First-principles data

Compound & Case & Theory & Remark & Result \\
\hline
a-In–Ga–Zn–O with cation ratio In:Ga:Zn = 3:1:1 & O atom (bonded to 2 In and 1 Ga; to 3 In and 1 Ga without the defect; 3.34 Å from the defect) at an O vacancy holding one H (charge -1; as H on metal; the missing O was bonded to 2 In and 1 Ga; nearest metals Ga at 1.9 Å, In at 2.2 Å, In at 2.5 Å, In at 3.5 Å and In at 3.7 Å) & r2SCAN & such values missed their lab check; a learned potential made the glass; it may ionize in a larger cell; metals trap two of the electrons, and in HSE06 such forms are almost never as stable as charge +1 & ¹⁷O QCC (C_Q) 4.35 MHz; asymmetry parameter of the nuclear quadrupole interaction 0.62 \\
InGaZnO$_4$ in a low-density amorphous state at 5.53 g/cm³ & O atom (bonded to 2 In and 1 Ga; 3.48 Å from the defect) at interstitial H (charge -1; as H on metal; nearest metals In at 1.8 Å, In at 2.0 Å, In at 3.3 Å, Zn at 3.4 Å and Ga at 3.4 Å) & r2SCAN & such values missed their lab check; a learned potential made the glass; usually not the lowest form at this charge & ¹⁷O QCC (C_Q) 4.95 MHz; asymmetry parameter of the nuclear quadrupole interaction 0.36 \\
a-In–Ga–Zn–O with cation ratio In:Ga:Zn = 3:2:1 & O atom (bonded to 4 In at 2.12 to 2.30 Å), pristine, quenched model 2 & LAK on r2SCAN geometries & such values missed their lab check; a learned potential made the glass & ¹⁷O QCC (C_Q) -2.14 MHz \\
a-In–Ga–Zn–O with cation ratio In:Ga:Zn = 4:2:3 & O atom (bonded to 2 In, 1 Ga and 1 Zn; 3.08 Å from the defect) at an O vacancy (charge 0; the missing O was bonded to 1 In, 1 Ga and 2 Zn; nearest metals Ga at 1.7 Å, Zn at 1.9 Å, Zn at 2.0 Å, In at 2.9 Å and Ga at 3.2 Å) & r2SCAN & such values missed their lab check; a learned potential made the glass; the sign means little, as η is near 1 & ¹⁷O QCC (C_Q) -2.70 MHz; asymmetry parameter of the nuclear quadrupole interaction 0.90 \\
amorphous In-Ga-Zn oxide (In:Ga:Zn = 2:1:2) & O atom (of a hydroxyl; neighbours In at 2.08 Å (which has 4 O), In at 2.15 Å (6 O); H at 0.985 Å; 0.98 Å from the defect) at interstitial H (charge +1; as a hydroxyl; nearest metals Ga at 2.4 Å, In at 2.4 Å, In at 2.7 Å, Zn at 2.8 Å and Zn at 3.0 Å) & HSE06 on r2SCAN geometries & such values missed their lab check; a learned potential made the glass; the sign means little, as η is near 1 & ¹⁷O QCC (C_Q) 5.35 MHz; asymmetry parameter of the nuclear quadrupole interaction 0.75 \\
amorphous In-Ga-Zn oxide (In:Ga:Zn = 2:2:1) & O atom (bonded to 4 In; 3.50 Å from the defect) at interstitial H (charge -1; as a hydroxyl; nearest metals Zn at 2.4 Å, In at 2.7 Å, In at 2.8 Å, Ga at 2.9 Å and In at 3.1 Å) & r2SCAN & such values missed their lab check; a learned potential made the glass; metals trap two of the electrons, and in HSE06 such forms are almost never as stable as charge +1 & ¹⁷O QCC (C_Q) -1.61 MHz; asymmetry parameter of the nuclear quadrupole interaction 0.13 \\
amorphous In-Zn-O with In:Zn = 1:3 & O atom (bonded to 2 In and 1 Zn; to 2 In and 2 Zn without the defect; 2.44 Å from the defect) at an O vacancy holding two H (charge +2; as one H on metal and a hydroxyl; the missing O was bonded to 2 In and 2 Zn; nearest metals Zn at 1.8 Å, Zn at 2.3 Å, In at 2.5 Å, In at 2.6 Å and Zn at 2.8 Å) & r2SCAN & such values missed their lab check; a learned potential made the glass & ¹⁷O QCC (C_Q) 4.63 MHz; asymmetry parameter of the nuclear quadrupole interaction 0.44 \\
a-In–Ga–Zn–O with cation ratio In:Ga:Zn = 4:1:1 & O atom (bonded to 2 In and 1 Ga; to 3 In and 1 Ga without the defect; 2.80 Å from the defect) at an O vacancy holding two H (charge 0; as two H on metals; the missing O was bonded to 2 In, 1 Ga and 1 Zn; nearest metals Ga at 2.0 Å, In at 2.4 Å, Zn at 2.4 Å, In at 2.5 Å and In at 3.2 Å) & HSE06 on r2SCAN geometries & such values missed their lab check; a learned potential made the glass & ¹⁷O QCC (C_Q) 4.97 MHz \\
a-In–Ga–Zn–O with cation ratio In:Ga:Zn = 3:1:2 & O atom (bonded to 2 In and 2 Zn; 3.55 Å from the defect) at interstitial H (charge -1; as H on metal; nearest metals Ga at 1.7 Å, In at 1.9 Å, Zn at 2.2 Å, Ga at 3.0 Å and In at 3.4 Å) & r2SCAN & such values missed their lab check; a learned potential made the glass; the structure isn't a minimum in HSE06; usually not the lowest form at this charge & ¹⁷O QCC (C_Q) -1.06 MHz; asymmetry parameter of the nuclear quadrupole interaction 0.59 \\
a-In–Ga–Zn–O with cation ratio In:Ga:Zn = 2:1:1 & O atom (bonded to 2 In, 1 Ga and 1 Zn; 2.89 Å from the defect) at an O vacancy holding one H (charge -1; as H on metal; the missing O was bonded to 1 In and 2 Ga; nearest metals Ga at 1.8 Å, In at 2.1 Å, Ga at 2.7 Å, In at 3.2 Å and Zn at 3.3 Å) & r2SCAN & such values missed their lab check; a learned potential made the glass; it may ionize in a larger cell; metals trap two of the electrons, and in HSE06 such forms are almost never as stable as charge +1; includes a lasting rearrangement of the glass & ¹⁷O QCC (C_Q) -2.27 MHz; asymmetry parameter of the nuclear quadrupole interaction 0.18 \\
amorphous In-Ga-O with In:Ga = 1:1 & O atom (bonded to 3 In at 2.02 to 2.16 Å), pristine, quenched model 1 & HSE06 on r2SCAN geometries & such values missed their lab check; a learned potential made the glass & ¹⁷O QCC (C_Q) 6.49 MHz \\
a-In–Ga–Zn–O with cation ratio In:Ga:Zn = 1:1:2 & O atom (bonded to 1 In, 1 Ga and 1 Zn; to 1 In, 1 Ga and 2 Zn without the defect; 1.77 Å from the defect) at interstitial H (charge +1; as a hydroxyl; nearest metals Ga at 2.4 Å, Zn at 2.5 Å, Zn at 2.6 Å, Zn at 2.8 Å and Ga at 2.9 Å) & LAK on r2SCAN geometries & such values missed their lab check; a learned potential made the glass & ¹⁷O QCC (C_Q) 2.93 MHz \\
a-In–Ga–Zn–O with cation ratio In:Ga:Zn = 10:1:1 & O atom (bonded to 4 In at 2.10 to 2.29 Å), pristine, quenched model 2 & LAK on r2SCAN geometries & such values missed their lab check; a learned potential made the glass & ¹⁷O QCC (C_Q) -1.83 MHz \\
amorphous In-Ga-Zn oxide (In:Ga:Zn = 1:1:4) & O atom (bonded to 4 Zn; 3.47 Å from the defect) at an O vacancy (charge 0; the missing O was bonded to 4 Zn; nearest metals Zn at 1.7 Å, Zn at 1.9 Å, Zn at 1.9 Å, Zn at 3.0 Å and In at 3.4 Å) & HSE06 on r2SCAN geometries & such values missed their lab check; a learned potential made the glass; the sign means little, as η is near 1 & ¹⁷O QCC (C_Q) -2.40 MHz \\
amorphous In-Ga-O with In:Ga = 3:1 & O atom (bonded to 3 In and 1 Ga at 1.98 to 2.54 Å), pristine, quenched model 1 & r2SCAN & such values missed their lab check; a learned potential made the glass & ¹⁷O QCC (C_Q) 2.31 MHz; asymmetry parameter of the nuclear quadrupole interaction 0.65 \\
amorphous Ga-Zn-O with Ga:Zn = 1:2 & O atom (bonded to 1 Ga and 3 Zn; 2.82 Å from the defect) at an O vacancy (charge 0; the missing O was bonded to 1 Ga and 2 Zn; nearest metals Zn at 1.4 Å, Ga at 1.5 Å, Zn at 2.2 Å, Ga at 3.2 Å and Ga at 3.5 Å) & r2SCAN & such values missed their lab check; a learned potential made the glass & ¹⁷O QCC (C_Q) -2.11 MHz; asymmetry parameter of the nuclear quadrupole interaction 0.36 \\